Calculated properties

c-silicon, (Ag(Si) + Hᵢ) complex, charge +1, spin 1/2, about C1 symmetry, nucleus: Si with 3 Si at 2.31 to 2.38 Å and 1 Ag at 2.40 Å, 4.16 Å from the atom with the most spin | HSE (remark: the isotropic part lacks core polarization) | ²⁹Si A-tensor principal component of least magnitude -9.10 MHz | middle principal silicon-29 HFC value by magnitude -10.0 MHz | largest-magnitude principal value of the ²⁹Si hyperfine tensor -46.5 MHz